First-principles data

We ran a mean-field microkinetic model on r2SCAN+rVV10//rev-vdW-DF2 (worse than guessing on published processes) on thermal ALD of Ir on Ir(211) from IrCp(CO)2, then HCOOH (doses: 10 Pa for 2 s then 100 Pa for 10 s, with 5 s purges) (remark: this model missed its lab check; every site acts as a step edge in the model; the precursor already loosens a ligand as it lands; the model has no sink for the precursor's carbon, so any that stays limits growth; no growth of Ir, with solid C favoured; that may be false, as this functional puts deposition too far uphill) and found that its net Ir GPC at 100 °C is 0.00 atoms/nm² and its net Ir GPC at 300 °C is 0.00 atoms/nm². We ran r2SCAN+rVV10 on the reaction O-H* + AlCl3 → O-AlCl2* + HCl on SiOCH model surface of methylated a-SiO2 (2.8 Si-CH3/nm², 1.4 OH/nm²) (in-plane cell area 1.45 nm²) (remark: one patch of a glass that a learned potential made; the slab may have a lower form) and found that its H–Cl separation at the saddle point for the bond that forms is 1.36 Å, its Al–O separation at the saddle point for the bond that forms is 1.73 Å, its dTS(O–H) of the bond cleaved in the reaction is 1.62 Å, its dTS(Al–Cl) of the bond cleaved in the reaction is 2.43 Å, its lower limit on the imaginary-mode wavenumber at the TS is 209 1/cm and its zero-point energy difference between the transition state and the separated reactants is -0.08 eV. When tetrakis(dimethylamido)hafnium adsorbed on a full inhibitor layer of benzenethiol (bound by PhSH + OH* → C6H5S* + H2O; 4.2 per nm²), less one molecule per cell, on amorphous HfO2 with 6.7 OH per nm² (1.19 nm² cell) is calculated with transition-state theory on ωB97M-V//r2SCAN+rVV10 (remark: not checked against measurements; one patch of a glass that a learned potential made; with estimated vibrations), the Arrhenius parameter Ea of molecular desorption at 250 °C is 0.95 eV, the log10 of the molecular desorption rate constant in s⁻¹ at 150 °C is 7.7, the log10 of the molecular desorption rate constant in s⁻¹ at 250 °C is 9.9 and the log10 of the molecular desorption rate constant in s⁻¹ at 350 °C is 11.4. When the gas-phase ion-pair formation e⁻ + GeCl3(NHtBu) → GeCl3⁻ + NHtBu⁺ (rearranged) + e⁻ is calculated with PBE0-D3(BJ)//ωB97X-D3(BJ) (remark: not checked against measurements), the thermochemical reaction threshold ΔE(0 K) is 4.44 eV. We ran LAK on r2SCAN geometries on an O atom (bonded to 2 In and 2 Zn at 2.02 to 2.16 Å) in InGaZnO4 in the amorphous phase (quenched structure 4, no defects) (remark: such values missed their lab check; a learned potential made the glass; the sign means little, as η is near 1) and found that its ¹⁷O quadrupolar coupling constant C_Q is 1.53 MHz. When indium replacing tantalum in ferroelectric LiTaO3 is calculated with r2SCAN with HSE06 band edges (remark: a further charge may be stable), the max. stable charge state q is 2 e and the lowest value of q among the stable charge states is -2 e. We ran harmonic transition-state theory on optB88-vdW//rev-vdW-DF2 on *CH3CH2CH2 → *CH3CH2CH + *H on NiSi2(111) (Si-terminated) (remark: the same calculation in rev-vdW-DF2 missed its lab check on barriers) and found that its log10 k_fwd (s⁻¹) at 200 °C is -5.4, its log10 k_fwd (s⁻¹) at 300 °C is -2.3, its log10 k_fwd (s⁻¹) at 400 °C is -0.1 and its log10 of the reverse rate constant in s⁻¹ at 300 °C, per site at unit coverages is 6.0. We ran PBEsol + non-self-consistent spin-orbit coupling on rescaled r2SCAN geometries on N1 Ta1 in P-6m2 (remark: not checked against measurements) and found that its area-normalised bulk conductance in the ballistic limit ([1-100] direction, 300 K) is 0.0190 ×10¹⁵ S/m². When a Si atom (in C8H20N2Si; bonded to 2 N, and to 2 Ru of the surface) of reacted SiH2(NHtBu)2 (split into C8H21N2Si (on Ru) and H (on Ru)) on clean Ru(0001) surface (adsorbed at an areal density of 0.63/nm²) is calculated with r2SCAN on r2SCAN+rVV10 geometries (remark: other products may be lower), the ground-state QTAIM charge of Si is 2.13 e, the Bader atomic charge q(Si) in the core-hole final state, hole charge counted is 1.37 e and the adsorbate's uptake of Bader electrons in response to core ionisation (overstates the charge transfer) is 1.49. We ran r2SCAN on a free-standing wire, 0.49 nm across and running along [110], of Al1 Ir1 in Pm-3m (6 atoms/cell, cell formula Al3Ir3) (remark: magnetic here, unlike the bulk, perhaps spuriously) and found that its mean relative bond-length change Δd/d0 on relaxing the ideal bulk-truncated structure is -5.0 % and its greatest width of the nanowire between atomic centres is 3.9 Å. We ran r2SCAN on In at the Σ17 (410)[001] symmetric tilt grain boundary in fcc Cu (one solute atom per 0.79 nm²) (remark: only its sign was checked against measurements) and found that its Rice-Wang change in cleavage work per impurity atom (negative when embrittling), impurity left in place on cleavage is -0.10 eV and its change in work of separation per area, solute retained at the site exposed by cleavage is -0.02 J m-2. We ran transition-state theory on PBE0-D3(BJ)//ωB97M-V on the gas-phase reaction Zr(vinyl)4 → ZrH(vinyl)3 + C2H2 (remark: not checked against measurements; the saddle lies below the separated products) and found that its decadic logarithm of k∞ in s⁻¹ at a temperature of 200 °C is -5.8, its decadic logarithm of k∞ in s⁻¹ at a temperature of 300 °C is -2.5 and its decadic logarithm of k∞ in s⁻¹ at a temperature of 400 °C is -0.2. We ran r2SCAN molecular dynamics on the recoil ejection of SiF from the surface of H-passivated Si(100)-2×1 (one H on every dimer atom) after H-to-F exchange at an areal density of 6.8 nm⁻² (SiF with 3 Si-Si bonds to the surface given 8.461 eV of translational energy straight out along the normal, its Si starting 1.51 Å under the highest atom, single run in a 1.18 nm² cell at 0 K) and found that its upward displacement of the SiF after 9.01 fs is 0.52 Å, its upward displacement of the SiF after 18.86 fs is 1.02 Å, its upward displacement of the SiF after 30.74 fs is 1.52 Å, its upward displacement of the SiF after 45.5 fs is 2.02 Å, its upward displacement of the SiF after 61.26 fs is 2.51 Å and its upward displacement of the SiF after 81.16 fs is 3.04 Å. We ran HSE06 ΔSCF on r2SCAN+rVV10 geometries on a C atom (in C2H11AlHfN3; bonded to 3 H and Al; C-Al 1.97 Å) of the adsorbed product of the step Hf-N-H* + AlMe3 → Hf-N-AlMe2* + CH4 (earlier: HfCl4 binds at N-H and loses Cl as HCl, then NH3 replaces the grafted group's Cl with NH2, releasing HCl (three times)) on β-Si3N4(0001) with 6.0 NH2 and 6.0 NH per nm² (coverage 0.67 per nm²) (remark: not checked against measurements; the product may have lower forms) and found that its C 1s core-level shift (CLS) referenced to C coordinated by 3 H and Al in the free AlMe3 molecule is -2.64 eV. We ran r2SCAN on phosphorus replacing nitrogen in ordered Ga0.125Al0.875N in Cm (ordered alloy, 2a site coordinated by 3 Al and 1 Ga at an average distance of 1.91 Å) and found that its number of unpaired electrons (q = +6) is 0.0, its number of unpaired electrons (q = +1) is 1 and its number of unpaired electrons (q = 0) is 0.0. We ran harmonic transition-state theory on r2SCAN+rVV10//rev-vdW-DF2 on *CH2C(C)CH2 → *CH2C(C)CH + *H on t-MoSi2(112) (tetragonal phase, Si-terminated) (remark: the same calculation in rev-vdW-DF2 missed its lab check on barriers; the surface itself rearranges) and found that its log10 k_fwd (s⁻¹) at 200 °C is 0.2, its log10 k_fwd (s⁻¹) at 300 °C is 2.2, its log10 k_fwd (s⁻¹) at 400 °C is 3.7 and its log10 of the reverse rate constant in s⁻¹ at 300 °C, per site at unit coverages is -0.2. We ran ωB97M-V//ωB97X-D3(BJ) on gaseous FeCl2(CO)2 (name: dicarbonyldichloroiron) and found that its triplet–quintet electronic energy gap, E(triplet) − E(quintet) is 0.56 eV. We ran B2GP-PLYP-D3(BJ)//ωB97X-D3(BJ) on the gas-phase dissociative electron attachment e⁻ + WCpH → WH + Cp⁻ (remark: not checked against measurements) and found that its thermochemical reaction threshold ΔE(0 K) is 2.62 eV. We ran PBEsol on vacancies created by randomly removing Zr atoms in Si2 Zr1 in Cmcm (Zr-site fraction 35%, overall site fraction 11.8/100) (remark: many defects may have changed form on relaxing; a cell changed shape, which a film might not allow) and found that its calculated density is 4.25 g/cc and its relative volume difference from the pristine crystal with the same number of sites (uncertain by 0.5 percentage points or more) is -7.9 %. We ran PBE0-D3(BJ) on r2SCAN+rVV10 geometries on the reaction Si-N + H2O → Si-OH + H-N of one molecule with one Si-N bond in Si4O5N2 glass (3 typical bonds, averaged) (remark: the same calculation in r2SCAN+rVV10 missed its lab check on reaction energies; a learned potential made the glass; at some sites the attacked bond doesn't fully break) and found that its energy of reaction from the separated gas molecule and glass, negative when energetically favored is 0.52 eV. We ran HSE06 on r2SCAN+rVV10 geometries on La+Nb co-substituted HfO2 with the tetragonal P42/nmc structure (cation-site fractions: 12.5% La, 12.5% Nb) (0 GPa, Hf24La4Nb4O64 quasirandom supercell, single configuration) (remark: not checked against measurements) and found that its calculated energy band gap (counting any defect levels) is 4.7 eV. We ran r2SCAN on an O atom (bonded to 2 In and 1 Zn; 2.99 Å from the defect) at an O vacancy holding two H (charge 0; as two H on metals; the missing O was bonded to 1 Ga and 3 Zn; nearest metals Zn at 2.0 Å, Zn at 2.1 Å, Ga at 2.6 Å, Zn at 2.8 Å and Zn at 3.3 Å) in non-crystalline In–Ga–Zn oxide with [In]:[Ga]:[Zn] = 1:3:6 (remark: such values missed their lab check; a learned potential made the glass) and found that its ¹⁷O quadrupolar coupling constant C_Q is 5.20 MHz and its η (EFG) is 0.34. We ran r2SCAN on a Ga atom (bonded to 4 O; 3.00 Å from the defect) at interstitial H (charge +1; as a hydroxyl; nearest metals In at 2.6 Å, In at 2.7 Å, In at 2.7 Å, Zn at 2.9 Å and Ga at 3.0 Å) in non-crystalline In–Ga–Zn oxide with [In]:[Ga]:[Zn] = 3:1:2 (remark: not checked against measurements; a learned potential made the glass; the structure isn't a minimum in HSE06; without the cell's charged background, about 0.2 eV higher per unit of positive charge; with the core hole its sign may differ) and found that its initial-state contribution to the Ga 1s binding energy shift from the average over Ga atoms in the defect-free film is 0.36 eV and its Ga 1s binding energy shift in the initial-state approximation, relative to the same atom without the defect is -0.05 eV. We ran rev-vdW-DF2 on Mo(NtBu)2(NMe2)2 adsorbed on bare RuO2(110) (molecular adsorption, coverage 0.85 nm⁻²) (remark: the same calculation in r2SCAN+rVV10 missed its lab check; partly dissociated, with a bond stretched by over 18%; at best metastable, as a reacted form is lower in r2SCAN+rVV10) and found that its energy of adsorption, negative when adsorption is favorable is -2.84 eV. When polar orthorhombic (Pca21) ZrO2 with Mn on 3.12% of the cation sites and compensating vacancies on 1.56% of the O sites (stress-free, one quasi-random Zr31MnO63 cell, uniform polarization reversal with the polar and spacer layers swapping roles) is calculated with HSE06 on r2SCAN+rVV10 geometries (remark: not checked against measurements), the polarization switching barrier is 39.8 meV per formula unit. We ran r2SCAN on the jump of one solute Si atom into a neighboring W vacancy in W in Im-3m (2.74 Å jump with fractional vector 0.5, 0.5, 0.5) (remark: not checked against measurements) and found that its migration barrier is 0.36 eV. We ran r2SCAN on an O atom (bonded to 4 In; 3.63 Å from the defect) at an O vacancy holding one H (charge +1; as H on metal; the missing O was bonded to 1 In and 2 Ga; nearest metals Ga at 1.8 Å, In at 2.0 Å, Ga at 2.7 Å, Zn at 3.2 Å and In at 3.3 Å) in non-crystalline In–Ga–Zn oxide with [In]:[Ga]:[Zn] = 2:1:1 (remark: such values missed their lab check; a learned potential made the glass) and found that its ¹⁷O quadrupolar coupling constant C_Q is -2.55 MHz and its η (EFG) is 0.34. We ran PBEsol + dilute-defect thermodynamics on Rh1 Si1 in Pnma (0.2 at% Si above stoichiometry) (remark: the same calculation in r2SCAN missed its lab check on diffusion in compounds) and found that its apparent activation energy for diffusion parallel to c by the Si vacancy mechanism at 300 °C, formation and migration energies combined is 5.47 eV and its Ea,eff for Si_i-mediated diffusion along [001] at 300 °C (formation + migration) is 1.96 eV. We ran PBEsol + Boltzmann transport with a constant relaxation time on P2 Pd2 Sr1 in I4/mmm (r²SCAN geometry) (remark: the same calculation in r2SCAN missed its lab check on Hall coefficients for a constant mean free path; the mean Hall coefficient's sign depends on the scattering that is assumed) and found that its 295 K ordinary Hall coeff. (low field, B along a, − for electrons, + for holes) is -0.444 ×10⁻¹⁰ m³/C, its low-field ordinary Hall coeff. (295 K, B ∥ c, n-type negative) is 0.399 ×10⁻¹⁰ m³/C and its low-field ordinary Hall constant at 295 K, averaged over field directions (positive if hole-like) is -0.163 ×10⁻¹⁰ m³/C. We ran r2SCAN+rVV10 on a surface Mo atom (bonded to 10 Mo, and to 2 C and Ru of the adsorbate; 0.1 Å above the adsorbate-free surface's top heavy atom; one of 2 alike) beside intact adsorbed (2,4-dimethylpentadienyl)(ethylcyclopentadienyl)ruthenium on clean Mo(110) surface (adsorbed at an areal density of 0.89/nm²) (remark: partly dissociated, with a bond stretched by over 18%) and found that its length of the shortest molybdenum–molybdenum bond is 2.67 Å, its maximum Mo–Mo bond length is 3.26 Å, its d_min(Mo_surf–C_ads) is 2.23 Å, its maximum bond length r_max(Mo–C_ads) is 2.27 Å and its Mo–Ru bond length to the adsorbate is 2.68 Å. We ran r2SCAN+rVV10 on perovskite-structured SrSnO3 (pseudomorphic (001) layer, equibiaxial strain -1%, crystal symmetry P21/m) (remark: not checked against measurements) and found that its mean distance between strontium and its coordinating neighbours is 2.659 Å, its smallest nearest-neighbor distance around Sr is 2.486 Å, its ECoN(Sr) is 8.3, its maximum strontium offset with respect to its site in the ideal structure is 0.15 Å, its mean distance between tin and its coordinating neighbours is 2.049 Å and its smallest nearest-neighbor distance around Sn is 2.039 Å. We ran binary-encounter-Bethe (BEB) theory on Hartree-Fock orbitals with an ωB97M-V threshold on gaseous IrClBr (name: bromochloroiridium) (remark: not checked against measurements; Hartree-Fock's electronic state may differ from DFT's) and found that its total ionisation cross section σ_ion for 70 eV electrons is 11.5 Å², its total ionisation cross section σ_ion for 100 eV electrons is 11.1 Å², its total ionisation cross section σ_ion for 200 eV electrons is 8.75 Å², its total ionisation cross section σ_ion for 500 eV electrons is 5.11 Å² and its total ionisation cross section σ_ion for 1000 eV electrons is 3.10 Å².